Simulation summary

NbWGe2Si2 in Cm | SCAN (remark: doubtful: it includes the strain energy of another functional's geometry) | formation energy: -0.2 eV/atom
AlGa5As4Sb2 in P3m1 | PBEsol | formation energy: -0.2 eV/atom